First-principles data

Calculations on an O atom (bonded to 2 In and 1 Ga; 2.61 Å from the defect) at interstitial H (charge -1; as H on metal; nearest metals Zn at 1.6 Å, In at 2.1 Å, Zn at 2.8 Å, In at 3.0 Å and Ga at 3.3 Å) in amorphous InGaZnO4 (a-InGaZnO4) with r²SCAN (remark: such values missed their lab check; a learned potential made the glass; usually not the lowest form at this charge) yield a NQCC C_Q for ¹⁷O of 4.79 MHz and an electric-field-gradient (EFG) asymmetry η of 0.32.